Computed values

Formula; Case; Functional; Height of O relative to the top atomic plane of the clean surface [Å]; Nearest-neighbor O–Si distance [Å]; Nearest-neighbor O–Ti distance [Å]; Nearest-neighbor O–O distance between this atom and the rest of the layer [Å]; Atoms-in-molecules (AIM) charge of oxygen [e]
transition state for diffusion of O into the Si/Ti-terminated C54-TiSi2(131) surface; axes a < b < c, the most weakly bound atom of an adsorbed layer of 9.5 O atoms/nm² (7 per cell), with the others left on the surface, between its most stable site up to 2.15 Å deep and that 2.15 to 4.3 Å deep; rev-vdW-DF2; -1.69; 1.68; 1.95; 3.26; -1.47